Calculated properties

With GFN1-xTB (tight binding), we obtain for PbGe2Si5 in I-42m a bulk modulus of 69 GPa. Calculations on WCo<sub>4</sub>Al<sub>3</sub> in I4/mmm, tetragonal with r2SCAN (remark: without LO-TO splitting) yield a highest zone-center phonon of 391 cm⁻¹. With r²SCAN+SOC, we obtain for ZrNbSi<sub>2</sub> in P2<sub>1</sub>/m, monoclinic a density of states within about 0.2 eV of the Fermi level of 0.440 states/eV per atom. Calculations on Pb<sub>3</sub>Zn<sub>2</sub>Te<sub>5</sub> in R3m, rhombohedral with HSE06 yield a theoretical smallest direct gap of 1.383 eV. Calculations on delafossite PdCoO2 in R-3m (+1.5% uniaxial strain along [1-100]) with MACE-MPA-0 (machine-learned potential) yield a volume of 11 Å³ per atom. Calculations on ditantalum silicide (Ta<sub>2</sub>Si) in I4/mcm, tetragonal (ε_[100] = +1.2%, uniaxial) with HSE06 (remark: without LO-TO splitting) yield a highest zone-center phonon of 444 cm⁻¹. Calculations on LiLu<sub>2</sub>RuO<sub>6</sub> in P2<sub>1</sub>/c, monoclinic (using the LiLa<sub>2</sub>RuO<sub>6</sub> cell parameters) with SOGGA yield a largest spin moment on one atom of 1.970 μB. Calculations on BaPbZnO<sub>2</sub>Br<sub>2</sub> in Cm, monoclinic with r2SCAN yield a lowest optical phonon at the zone centre (negative if imaginary) of 51.59 cm⁻¹, a mean electronic relative permittivity of 4.236 and a long-wavelength refractive index (mean over directions) of 2.058. Calculations on MnRh<sub>2</sub>Ga in Fm-3m, cubic (ε_[001] = +1.5%, uniaxial) with PBEsol+DMFT yield a largest lasting moment of a d shell in the paramagnet of 3.891 μB and a largest instantaneous moment of a d shell of 4.009 μB. With r2SCAN, we obtain for CrN in P-6m2 (on the lattice of MoN) a density of states within about 0.2 eV of the Fermi level of 1.544 states/eV per atom, a mean Fermi velocity of 1.761 10⁵ m/s, a spin polarisation near the Fermi level of 32.40 % and a largest spin moment on one atom of 1.878 μB. Measurements on unstrained CrN (NaCl type) find an ordered moment of 2.4 μB (for Cr, low temperature, neutron diffraction). With r2SCAN, we obtain for MgZnGa<sub>6</sub> in P4/mmm, tetragonal a formation energy of 0.1 eV per atom. With optPBE-vdW, we obtain for TeSe<sub>2</sub> in R-3m, rhombohedral (ε_[1-100] = +0.5%, uniaxial) a volume of 30 Å³ per atom.